{"compound": "InAs", "space_group": "F-43m", "system": "in tension along [211], other stresses relaxed", "method": "r²SCAN", "d(In–As) of the most stretched bond at tensile strain ε = 0% [Å]": 2.646, "d(In–As) of the most stretched bond at tensile strain ε = 1% [Å]": 2.655, "d(In–As) of the most stretched bond at tensile strain ε = 2.5% [Å]": 2.671, "d(In–As) of the most stretched bond at tensile strain ε = 5% [Å]": 2.700, "d(In–As) of the most stretched bond at tensile strain ε = 7.5% [Å]": 2.734, "d(In–As) of the most stretched bond at tensile strain ε = 10% [Å]": 2.774}